{"formula": "TiN", "sg": "Fm-3m", "case": "in shear on (111) along [1-10], other stresses relaxed", "xc": "r2SCAN", "remark": "past the first instability in r2SCAN", "separation of the titanium–nitrogen neighbours most extended by the load when sheared to 21% strain [Å]": 2.329, "separation of the titanium–nitrogen neighbours most extended by the load when sheared to 24.5% strain [Å]": 2.384, "separation of the titanium–nitrogen neighbours most extended by the load when sheared to 28% strain [Å]": 2.444}